First-principles data

Calculations on monoclinic WMo2Ga8 [C2/m] with r2SCAN meta-GGA yield a formation energy of -0.07 eV/atom. With r²SCAN+rVV10, we obtain for triclinic C10H10Br4Cl2N2O2U [P-1] an electrons per atom (filled shells, U 5f) of 2.7, a band centre from the valence band top (filled shells, U 5f) of -1.68 eV, an electrons per atom (filled shells, C 2p) of 2.7, a band centre from the valence band top (filled shells, C 2p) of -5.24 eV, an electrons per atom (filled shells, O 2p) of 4.4 and a band centre from the valence band top (filled shells, O 2p) of -2.77 eV.